Calculated properties

Formula; Space group; System; Method; Remark; Net magnetic moment [μB per atom]
trigonal vanadium dibromide; P3̄m1, No. 164; -; DFT (LDA); -; 1.00
Ni3Zn3Si; R-3m; on the lattice of Ni3Zn3Ga; rev-vdW-DF2; -; 0.00
triclinic Mo₂O₂IBr₃; P1, No. 1; -; rVV10; doubtful: it relaxed to a cell whose proportions differ from the given one's by over 8%; 0.29
Cs2NaFeCl6 double perovskite; Fm-3m; +1.5% shear strain between [001] and [110]; revTPSS; -; 0.10